Simulation summary

rock-salt TiN [Fm$\bar{3}$m], +0.75% biaxial strain in the (110) plane by DFT (PBE) => lowest optical phonon at the zone centre (negative if imaginary) 482.9 cm⁻¹
Lu$_{3}$Ni$_{6}$Si$_{2}$ [Im$\bar{3}$m] by DFT (PBE) => largest spin moment on one atom 0.000 μB